Calculated properties

| Crystal | Symmetry | Method | Formation energy from the elements [eV atom⁻¹] |
|---|---|---|---|
| AsTlF6 | R-3 | PBEsol | -1.9 |
| SrAuAs | P-6m2 | vdW-DF | -1.0 |
| Rh2ZnNiBi8 | I4/mmm | PET-OMat-S (machine-learned potential) | 0.0 |
| Al4PBiSb2 | I-42m | r2SCAN | -0.3 |